First-principles data

ditantalum silicide (I4/mcm); r2SCAN meta-GGA; lattice constant a: 6.169 Å; unit-cell parameter c: 5.048 Å; vs experiment: a = 6.157, c = 5.039 Å (Al2Cu type, tetragonal)
Ba2MnO3 (C2/c), Sr-on-Ba substitution (site 2 of 2), 1-in-8 replacement; r2SCAN meta-GGA (remark: not the ground state); lattice constant a: 5.864 Å; b: 11.46 Å; unit-cell parameter c: 12.61 Å; average distance from the impurity site to the 6 nearest atoms: 2.658 Å; volume change per atom: -1.486 %
TiSn4S7Se3 (P3m1); r2SCAN+D3(BJ); lattice constant a: 3.662 Å; unit-cell parameter c: 29.93 Å
Rh2Ni2AsP (P4mm), Bi-on-As substitution, 1-in-4 replacement; r2SCAN meta-GGA; lattice constant a: 3.568 Å; unit-cell parameter c: 6.094 Å; average distance from the impurity site to the 9 nearest atoms: 2.627 Å; volume change per atom: 3.651 %
SrCaCu2As2 (P-3m1), Si substituting for As, 1 in 8; r2SCAN meta-GGA; lattice constant a: 4.180 Å; unit-cell parameter c: 8.359 Å; average distance from the impurity site to the 3 nearest atoms: 2.342 Å; volume change per atom: 0.284 %
Ga5PAs3Sb (R3m), Bi-on-As substitution (site 1 of 3), 1-in-12 replacement; r2SCAN meta-GGA; lattice constant a: 4.070 Å; unit-cell parameter c: 49.83 Å; average distance from the impurity site to the 4 nearest atoms: 2.641 Å; volume change per atom: 1.751 %
CaMg2Zn9 (C2/m); r2SCAN meta-GGA; lattice constant a: 9.067 Å; b: 5.235 Å; unit-cell parameter c: 8.856 Å
Ir3PtCu4 (C2/m), Ag substituting for Ir (next to 8 Cu, 2 Ir and 2 Pt), 8.33% Ag; r2SCAN meta-GGA; lattice constant a: 7.426 Å; b: 7.515 Å; unit-cell parameter c: 5.293 Å; average distance from the impurity site to the 12 nearest atoms: 2.698 Å; volume change per atom: 0.631 %
Ca2Pd9Bi (P4/mmm), Pt-on-Pd substitution (site 1 of 4), 1-in-18 replacement; r2SCAN meta-GGA; lattice constant a: 4.097 Å; unit-cell parameter c: 12.27 Å; average distance from the impurity site to the 12 nearest atoms: 2.874 Å; volume change per atom: 0.144 %
Cu2Ga2Se3Te (C2), Al substituting for Ga, 1 in 8; r2SCAN meta-GGA; lattice constant a: 12.63 Å; b: 5.712 Å; unit-cell parameter c: 5.726 Å; average distance from the impurity site to the 4 nearest atoms: 2.467 Å; volume change per atom: -0.054 %
SrCa3Mg4 (P4/mmm); r2SCAN meta-GGA; lattice constant a: 5.683 Å; unit-cell parameter c: 8.105 Å
Mg2Zn4SSe5 (P3m1), Al-on-Zn substitution (site 4 of 4), 6.25% Al-doped; r2SCAN meta-GGA; lattice constant a: 4.045 Å; unit-cell parameter c: 19.88 Å; average distance from the impurity site to the 4 nearest atoms: 2.429 Å; volume change per atom: 0.622 %